Calculated properties

Calculations on Bi2Br3Cl3 (space group R32, No. 155) with r2SCAN+rVV10 yield a net magnetization of 0.00 μB per atom.